BAl3AsSb3 (#156) was studied in r²SCAN, where its volume equals 26 Å³ per atom.
Pd3Bi (I4/mmm) was studied in RPA@r2SCAN, where its energy of formation equals -0.3 eV per atom.
Within GGA-PBEsol, In8P7Sb (#115) is found to have a shear modulus (Hill average) of 30.29 GPa, a Young's modulus (Hill average) of 78.28 GPa, an elastic constant C11 of 110.0 GPa, an elastic constant C12 of 29.08 GPa and an elastic constant C13 of 49.61 GPa.
Within LDA, Cu2HgSnSTe3 (Cm) is found to have a density of states within about 0.2 eV of the Fermi level of 0.073 states/eV per atom.